Computed values

| Crystal | System | Theory | Remark | (0/-1) charge transition level above the VBM of monolayer MoS2 [eV] | Transition level below conduction band of monolayer MoS2 (0/-1) [eV] | 0/-1 trap level above the valence band edge of amorphous HfO2 [eV] | E_CBM(a-HfO2) − ε(0/-1) [eV] |
|---|---|---|---|---|---|---|---|
| O dangling bond (backed by two Hf) near the interface of amorphous HfO2 on monolayer MoS2 | 1.2 Å into the amorphous HfO2 from interface 1 | HSE06+D3(BJ) | one site in one model; this method missed its lab check | 0.43 | 1.69 | 1.26 | 4.30 |